With r²SCAN+rVV10, we obtain for Ba$_2$ZnS$_3$ (space group Pnma) an electron mass (along b) of 0.31 m_e, an electron mass (along a) of 0.96 m_e and an electron mass (along c) of 1.1 m_e.